Computed values

LAK on r2SCAN geometries run on crystalline InGaZnO4 (R3m) containing 7.7×10²⁰ cm⁻³ of substitutional Ta on 6.25% of the Zn positions, crystal with Ga and Zn in separate layers, periodic array of neutral dopants, at the undoped r2SCAN lattice, site symmetry m, no spin-orbit coupling (remark: the same calculation in HSE06 missed its lab check) finished: cc component of the optical mass tensor for undoped host bands rigidly filled to the same electron density = 0.921 m_e, m_opt,⊥c (undoped host, RBA, matched electron concentration) = 0.509 m_e
LAK on r2SCAN geometries run on Cl-doped Zn2SnO4 (P4122), 6.25% Cl_O, 3.1×10²¹ cm⁻³, periodic array of neutral dopants, site beside 3 Zn and 1 Sn, at the undoped r2SCAN lattice, no spin-orbit coupling (remark: the same calculation in HSE06 missed its lab check) finished: cc component of the optical mass tensor for undoped host bands rigidly filled to the same electron density = 0.566 m_e, m_opt,⊥c (undoped host, RBA, matched electron concentration) = 0.579 m_e
LAK on r2SCAN geometries run on Ti-substituted InGaZnO4 (R3m, 25% of the Zn sublattice, 3.1×10²¹ cm⁻³), crystal with Ga and Zn in separate layers, periodic array of neutral dopants, at the undoped r2SCAN lattice, site symmetry m, no spin-orbit coupling (remark: the same calculation in HSE06 missed its lab check; another form is close in energy, and other methods may prefer it) finished: cc component of the optical mass tensor for undoped host bands rigidly filled to the same electron density = 0.960 m_e, m_opt,⊥c (undoped host, RBA, matched electron concentration) = 0.555 m_e
LAK on r2SCAN geometries run on wurtzite CdS (P63mc) with Br on 6.25% of the S sites (1.2×10²¹ cm⁻³), periodic array of neutral dopants, at the undoped r2SCAN+rVV10 lattice, no spin-orbit coupling (remark: the same calculation in HSE06 missed its lab check) finished: cc component of the optical mass tensor for undoped host bands rigidly filled to the same electron density = 0.490 m_e, m_opt,⊥c (undoped host, RBA, matched electron concentration) = 0.518 m_e